Calculated properties

Compound  Space group  Theory  B0 [GPa]
CsRb3Cd4O2Se4  P1  SevenNet-0 (machine-learned potential)  20